Calculated properties

At the RPBE on rescaled r2SCAN geometries level, a freestanding 2.34-nm-thick (010)-oriented thin film of NiSi in Pnma, no. 62 (thickness of 14 atomic planes) shows a density of states at the Fermi level of 0.312 states/(eV atom).

According to PBEsol on rescaled r2SCAN geometries, a suspended 0.96 nm diameter [111]-oriented nanowire of AlRu in Pm-3m, no. 221 (wire stoichiometry Al$_{14}$Ru$_{14}$, 28 atoms in the 1D unit cell) (remark: functionals differ widely on its moments) has a density of states at the Fermi level of 1.13 states/(eV atom).

At the RPBE on rescaled r2SCAN geometries level, a freestanding 0.79-nm-thick (001)-oriented thin film of Mo$_{2}$N in I4$_{1}$/amd, no. 141 (thickness of 12 atomic planes) shows a density of states at the Fermi level of 0.492 states/(eV atom).

At the PBEsol level, randomly placed interstitial H atoms in TiSi2 in Fddd (2.9 per 100 lattice sites) shows a density of states at the Fermi level of 0.35 states/(eV atom).

According to r2SCAN on PBEsol geometries, a random distribution of aluminum vacancies in AlPd in P2$_{1}$3, no. 198 (6.2 defects per 100 lattice sites, i.e. 12% of the Al sublattice) has a density of states at the Fermi level of 0.34 states/(eV atom).

According to RPBE on rescaled r2SCAN geometries, a free-standing 0.71 nm thick (111) film of Al3Sc in Pm-3m (3 atomic layers, with 3.5 H atoms/nm² adsorbed in an ordered layer on the top face) has a density of states at the Fermi level (per atom of the conductor) of 0.412 states/(eV atom).

According to r2SCAN on PBEsol geometries, randomly distributed substitutional Rh on Si sites in Rh$_{2}$Si in Pnma, no. 62 (6.2 defects per 100 lattice sites, i.e. 19% of the Si sublattice) (remark: the perfect host distorts too) has a density of states at the Fermi level of 0.91 states/(eV atom).

According to r²SCAN, a freestanding 0.72-nm-thick (100)-oriented thin film of Cu in Fm-3m, no. 225 (4-atomic-layer slab, ordered H adsorption on the top side at a coverage of 7.8 × 10¹⁴ atoms/cm²) has a density of states at the Fermi level (per atom of the conductor) of 0.268 states/(eV atom).

According to PBEsol, randomly distributed substitutional P on Si sites in MoSi$_{2}$ in I4/mmm, no. 139 (3.2 defects per 100 lattice sites, i.e. 5% of the Si sublattice) has a density of states at the Fermi level of 0.15 states/(eV atom).

According to PBEsol, a random distribution of interstitial oxygen in TiSi in Pnma, no. 62 (concentration of 6.2 per 100 host sites) has a density of states at the Fermi level of 0.39 states/(eV atom).

At the PBEsol on rescaled r2SCAN geometries level, a suspended 0.74 nm diameter [010]-oriented nanowire of IrSi in Pnma, no. 62 (wire stoichiometry Ir$_{5}$Si$_{5}$, 10 atoms in the 1D unit cell) (remark: functionals differ widely on its moments; its moments gain little, and may vanish with more k-points) shows a density of states at the Fermi level of 0.553 states/(eV atom).

At the RPBE on rescaled r2SCAN geometries level, a suspended 0.82 nm diameter [110]-oriented nanowire of WSi$_{2}$ in I4/mmm, no. 139 (wire stoichiometry W$_{6}$Si$_{12}$, 18 atoms in the 1D unit cell) (remark: partly reconstructed from the ideal cut) shows a density of states at the Fermi level of 0.628 states/(eV atom).

At the r²SCAN level, a suspended 1.17 nm diameter [100]-oriented nanowire of AlIr in Pm-3m, no. 221 (wire stoichiometry Al$_{12}$Ir$_{12}$, 24 atoms in the 1D unit cell) shows a density of states at the Fermi level of 0.299 states/(eV atom).

According to r2SCAN on PBEsol geometries, randomly placed Ru vacancies in RuSi in Pm-3m (2.8 per 100 lattice sites, or 6% of the Ru sites) has a density of states at the Fermi level of 0.17 states/(eV atom).

According to PBEsol + non-self-consistent spin-orbit coupling on rescaled r2SCAN geometries, a suspended 0.48 nm diameter [2-1-10]-oriented nanowire of MoP in P-6m2, no. 187 (wire stoichiometry Mo$_{2}$P$_{2}$, 4 atoms in the 1D unit cell) has a density of states at the Fermi level of 1.26 states/(eV atom).

At the PBEsol level, a random distribution of interstitial carbon in Ta in Im-3m, no. 229 (concentration of 6.0 per 100 host sites) shows a density of states at the Fermi level of 1.1 states/(eV atom).